Formula, Space group, System, Method, Remark, Result
gas-phase reaction of W(CO)5 with SiH4 giving the oxidative-addition product WH(SiH3)(CO)5, -, -, r2SCAN-D4//ωB97X-D3(BJ), the same calculation in ωB97M-V missed its lab check on transition metals' reaction enthalpies; the bond is only partly broken in the product, 298 K reaction enthalpy -80.3 kJ mol⁻¹
quartz (silica), P3_221, "complex formed by Mg substituting for Si and Sn substituting for Si, net spin 1 μB at charge -1 and 0 μB at charge -2, in a metastable form at charge -2", DD-r2SCAN, such values missed their lab check, Franck–Condon relaxation energy in charge state -1 after a vertical transition from charge state -2 1.46 eV; Franck–Condon relaxation energy in charge state -2 after a vertical transition from charge state -1 1.75 eV
reaction Cu(Me-amd)* + O* → Cu(CH3NC(CH3)NCH2)* + OH* on Cu(111), -, "Me-amd: N,N'-dimethylacetamidinate", r2SCAN+rVV10//rev-vdW-DF2, the same calculation in rev-vdW-DF2 missed its lab check, activation energy relative to the separately adsorbed reactants 0.95 eV
a-In-Ga-O (cation ratio In:Ga = 2:1), -, "In atom (bonded to 6 O; to 7 O without the defect; 2.39 Å from the defect) at an O vacancy (charge +2; the missing O was bonded to 3 In and 1 Ga; nearest metals In at 2.1 Å, Ga at 2.1 Å, In at 2.4 Å, In at 2.7 Å and Ga at 3.1 Å)", LAK on r2SCAN geometries, "such values missed their lab check, which had only other elements; a learned potential made the glass", C_Q (e²qQ/h) of ¹¹⁵In -207 MHz
gas-phase dissociation GaH(OtBu) → GaH + OtBu, -, -, PBE0-D3(BJ)//ωB97X-D3(BJ), not checked against measurements, bond dissociation energy (BDE) at 0 K 2.38 eV
NbCl5 + H → NbCl4 + HCl abstraction transition state in the gas phase, -, doublet path, ωB97X-D3(BJ), -, breaking niobium–chlorine bond distance 2.33 angstrom; Mayer bond order (MBO) of the Nb–Cl bond being broken 1.03; length of the forming H–Cl bond 2.02 angstrom; Mayer bond order (MBO) of the H–Cl bond being formed 0.14
gaseous ZrFCl, -, name: chlorofluorozirconium, CCSD(T)//ωB97X-D3(BJ), not checked against measurements; a ground state's spin is unsure, adiabatic electron affinity 1.42 eV; vertical detachment energy of the anion 1.49 eV
wurtzite-type ZnO containing Ge at 4.17% of cation sites and charge-balancing cation vacancies at 4.17% of cation sites, -, "stress-free, one quasi-random Zn44Ge2O48 cell", r2SCAN+rVV10, not checked against measurements, lattice constant a 3.225 angstrom; cell length c 5.186 angstrom
regular network Zr-O bond near the interface of a-SiO2 with an a-ZrO2 overlayer, -, "2.1 Å into the amorphous ZrO2 from interface 1, total charge 0, reaction: Zr-O + H2 → Zr-H + H-O", DFT-r2SCAN, one path at one site in one model; not checked against measurements, "E_IS − E(site⁰) − E(H2, gas) -0.01 eV; relative energy of the transition state (zero: separated neutral site and H2 gas molecule) 2.24 eV; E_FS − E(site⁰) − E(H2, gas) 1.91 eV"
c-C(CCH2)CCHCHCH on NiSi(111) with mixed Ni/Si termination, -, -, optB88-vdW//rev-vdW-DF2, the same calculation in rev-vdW-DF2 missed its lab check, formation energy ΔE_f with respect to gaseous CH4 and H2 7.49 eV
the gas-phase dissociation B(NMe2)2 → B(NMe2) + NMe2, -, -, r2SCAN-D4//ωB97X-D3(BJ), not checked against measurements, bond dissociation energy (BDE) at 0 K 3.42 eV
dissociative electron attachment to gas-phase MoBr5 yielding Br⁻ and MoBr4, -, -, ωB97M-V//ωB97X-D3(BJ), not checked against measurements, 0 K thermochemical limit for the reaction -2.27 eV
HfZrO4, Pc, "Al on Zr's site, polar orthorhombic phase, Hf and Zr in alternate (001) planes, charge -1, atom: O with 1 Al at 2.04 Å, 2 Hf at 2.09 to 2.22 Å and 1 Zr at 2.37 Å, 2.0 Å from the defect", DFT-r2SCAN, -, O Bader charge q (ground state) -1.42 e; change in O Bader charge relative to the perfect crystal -0.08 e
reaction Ru(dmbd)(CO)3* → Ru(CH3C(CH)C(CH2)CH3)(CO)3* + H* on Ru/Si-terminated CsCl-type RuSi(110), -, "dmbd: 2,3-dimethylbutadiene", rev-vdW-DF2, "the barrier may be too low, as DFT didn't follow the whole path", "r(C···H) of the scissile bond in the transition structure 1.84 angstrom; transition-state imaginary-mode wavenumber with immobile slab atoms, sign dropped 455 cm^-1; net atomic Bader charges summed over the adsorbate in the transition state -0.23 e; ΔZPE‡ (forward) -0.16 eV"
IGZO, P2/m, "complex formed by a F interstitial defect and a H interstitial defect, with its cations ordered, net spin 2 μB at charge +2 and 1 μB at charge +1", DFT-HSE06, the same atoms are lower as another defect; such values missed their lab check, "ħΩ (charge +2, +2/+1 configuration coordinate) 27 meV; Franck–Condon relaxation energy in charge state +1 after a vertical transition from charge state +2 1.19 eV; Huang–Rhys S of the final charge state +1 after a vertical transition at the geometry of charge state +2 37; ħΩ (charge +1, +2/+1 configuration coordinate) 28 meV; PL FWHM (0 K, electron capture, initial charge +2) 0.49 eV"
gaseous AlCl2(CO), -, name: carbonyldichloroaluminium, ωB97M-V//ωB97X-D3(BJ), not checked against measurements, adiabatic EA (anion relaxes to weakly associated fragments) 2.17 eV
adsorbate-free Mo (110) facet, -, "Mo atom (bonded to 6 F) of intact adsorbed MoF6, coverage 0.89 per nm²", RPBE ΔSCF on r2SCAN+rVV10 geometries, "its lab check passed, but had no case like this; at best metastable, as a reacted form is lower; about the mean of a spin-split line; less sure for a transition metal in a compound", "Mo 3d5/2 binding energy (referenced to the Fermi level, calibrated to one measured line) 229.91 eV; Mo 3d5/2 binding energy shift relative to the substrate peak 2.01 eV"
CH2CNC adsorbed on Ru(0001) precovered with 9.8 O per nm², -, 1.02 nm² cell, rev-vdW-DF2, this method missed its lab check on clean surfaces, "formation energy taking CH4(g), NH3(g) and H2(g) as reference states 5.24 eV; ΔE_ads relative to the clean surface (positive = weaker adsorption) 1.50 eV"
the aqueous cleavage of the Ge-Ge bond of Ge(GeH3)F2-GeH3 (a cluster model of germanium) by HF2⁻, -, "3 further explicit waters, etchant at 1 mol/L, associative path", ωB97M-V/SMD//B3LYP-D4, this method missed its lab check; the vibrations don't confirm a saddle, "Gibbs energy of the second transition state relative to the separated reactants (Ge-F forms, Ge-Ge breaks and H transfer, 25 °C) 127.8 kJ/mol"
gaseous TiH3, -, name: titanium trihydride, binary-encounter-Bethe (BEB) theory on Hartree-Fock orbitals with an ωB97M-V threshold, "not checked against measurements; Hartree-Fock's electronic state may differ from DFT's; may be too high, from the shift of the highest orbital", peak total electron-impact ionisation cross-section 7.11 Å²; electron energy at which the ionization cross section peaks 53 eV
Al on Ga's site with added F near the interface of amorphous SiO2 on amorphous InGaZnO4 (model 2), -, 2.3 Å into the amorphous InGaZnO4 from interface 1, HISS, one site in one model; shallow levels aren't counted; the passivant doesn't stay bonded at the defect; includes a wider rearrangement of the stack; its depth differs with its charge, stable charge state at the VBM of amorphous InGaZnO4 2 e; stable defect charge for the Fermi level at the bottom of the conduction band of amorphous InGaZnO4 -1 e
gaseous AsH2(OH)⁻, -, "doublet, anion of: hydroxyarsine", ωB97X-D3(BJ), more diffuse functions might bind the anion more; the ion is at best metastable, stockholder (Hirshfeld) charge on As -0.37 e; net Hirshfeld charge on each monatomic H ligand of the central As -0.07 e; Hirshfeld charge on the OH ligand -0.48 e; Hirshfeld spin population on the As atom 0.68; unpaired spin population on each terminal H of the central As from Hirshfeld analysis 0.03; OH ligand Hirshfeld spin population 0.27
gaseous Al(CH2Ph)Cl2, -, name: (benzyl)dichloroaluminium, ωB97X-D3(BJ), -, zero-point energy 3.341 eV
the reaction NH3* + O* → NH2* + OH* on Si-terminated TaSi2(10-12), -, -, harmonic transition-state theory on rev-vdW-DF2, "this method missed its lab check on barriers; the barrier may be too low, as DFT didn't follow the whole path", "log10(k_rev/s⁻¹) at 300 °C, per site at unit coverages 7.0"